{"formula": "dhcp Al", "sg": "P6_3/mmc", "case": "neutral aluminum vacancy (site 2 of 2), supercell size: 36 atoms, reference: pure elements", "xc": "r²SCAN+D3(BJ)", "remark": "doubtful: it includes the strain energy of another functional's geometry", "formation energy E_f [eV]": 0.99}